Simulation summary

According to r2SCAN meta-GGA, CoLa [P63/mmc, no. 194] has a density of electronic states g(E) within roughly 0.2 eV on either side of the Fermi level of 0.594 states/eV per atom, a Fermi velocity averaged over the Fermi surface of 4.387 10⁵ m/s, a degree of spin polarisation around E_F of 17.15 % and a highest spin moment of any atom of 1.201 μ_B.
At the DFT-LDA level, Ru2La2MgLiSi4 [C222, no. 21] (+3% biaxial strain in the (001) plane, other dimensions held) shows a density of electronic states g(E) within roughly 0.2 eV on either side of the Fermi level of 0.803 states/eV per atom.